Computed values

r²SCAN predicts that an Al-for-Zn substitution in monoclinic Sn2Zn2Ba3 in C2/m (1/8 substitution) has a substitution energy of 0.05 eV.
HSE gives a Nb-for-Zr substitution (11-fold site) in hexagonal Zr7Hf2 in P-62m (1/21 substitution) (remark: doubtful: it includes the strain energy of another functional's geometry) a substitution energy of 0.51 eV.
r²SCAN predicts that a Sr-for-Rb substitution (site 3 of 3) in monoclinic Sn2Zn2KRb3 in Pm (1/12 substitution) has a substitution energy of 0.01 eV.
GGA-PBEsol predicts that an Al-for-Mg substitution (9-fold site) in monoclinic Ga2AuMg2 in C2/m (1/12 substitution) has a substitution energy of 0.52 eV.
r²SCAN gives a Ni-for-Mg substitution in tetragonal magnesium orthogermanate in I41/amd (1/8 substitution) a substitution energy of 3.70 eV.
SCAN+rVV10 gives a Ta-for-Mo substitution (site 1 of 2) in alpha-nickel molybdate (1/4 substitution) (remark: doubtful: it includes the strain energy of another functional's geometry) a substitution energy of -1.20 eV.
HSE gives a Bi-for-Te substitution (site 2 of 7) in monoclinic Zn3Hg2Cd2Te7 in Cm (1/21 substitution) (remark: doubtful: it includes the strain energy of another functional's geometry) a substitution energy of 2.06 eV.
r²SCAN predicts that a Fe-for-Bi substitution in tetragonal bismuth oxyselenide in I4/mmm (1/10 substitution) has a substitution energy of 0.70 eV.